Simulation summary

BiAu(110) surface (space group Fm-3m), d_slab = 6.2 Å by PBEsol (remark: doubtful: the k-mesh, or the interpolation on it, may be too coarse) => workfunction 4.39 eV